[HSE06 on r²SCAN geometries] InGaZnO4 in the amorphous phase, H atom (neighbours Ga at 1.62 Å (which has 3 O), In at 2.21 Å (5 O); nearest O at 2.58 and 2.97 Å) at an O vacancy holding one H (charge +1; as H on metal; the missing O was bonded to 2 In and 1 Ga; nearest metals Ga at 1.8 Å, In at 2.2 Å, In at 3.0 Å, Ga at 3.7 Å and Ga at 3.7 Å) (remark: such values missed their lab check, which had only other elements; a learned potential made the glass): quadrupole coupling C_Q of ²H = 0.062 MHz, field-gradient asymmetry η = 0.35